First-principles data

Ca₂SeF₂ (I4/mmm) by DFT (PBEsol) → ΔEf -3.13 eV atom⁻¹
CaGa₃Ge (calcium gallium germanide) (Cm) by r2SCAN meta-GGA → ΔEf -0.33 eV atom⁻¹
KInSTe (Cc) by r2SCAN meta-GGA → ΔEf -1.00 eV atom⁻¹
AuGeP₂ (I4̄2d) by r2SCAN meta-GGA → ΔEf -0.01 eV atom⁻¹
WIrRh2 (Cmcm) by optB86b-vdW → ΔEf -0.32 eV atom⁻¹
NaLaOsH₆ (sodium lanthanum osmium hydride) (F4̄3m) by PET-MAD-S 1.6 (machine-learned potential) → ΔEf -0.56 eV atom⁻¹
Ti-Ir-Cu compound TiIr₂Cu (P4/mmm) by PET-OMAD-S (machine-learned potential) → ΔEf -0.53 eV atom⁻¹
LaTi5Al4 (P4/mmm) by mBEEF (remark: doubtful: it includes the strain energy of another functional's geometry) → ΔEf -0.17 eV atom⁻¹
zinc tantalate (ZnTa₂O₆) (C2/m) by AM05 (remark: doubtful: it includes the strain energy of another functional's geometry) → ΔEf -2.40 eV atom⁻¹
Al2B3P4As (R3m) by DFT (PBEsol) → ΔEf -0.19 eV atom⁻¹
WSbO4 (Pnc2) by OFR2 (remark: doubtful: it includes the strain energy of another functional's geometry) → ΔEf -1.65 eV atom⁻¹
PbSnS₂ (lead tin sulfide) (R3̄m) by vdW-DF-C09 → ΔEf -0.72 eV atom⁻¹
Na-Ba-Sr-Bi compound Na₂BaSrBi₂ (P4̄m2) by PBEsol+D3 → ΔEf -0.70 eV atom⁻¹
ScInN₂ (scandium indium nitride) (Pmmn) by rev-vdW-DF2 (remark: doubtful: it includes the strain energy of another functional's geometry) → ΔEf -0.99 eV atom⁻¹
Tl6AsPO8 (P3) by MACE-MPA-0 (machine-learned potential) → ΔEf -1.45 eV atom⁻¹
barium fluorotitanate (BaTiF₆) (Fm3̄m) by DFT-LDA → ΔEf -3.79 eV atom⁻¹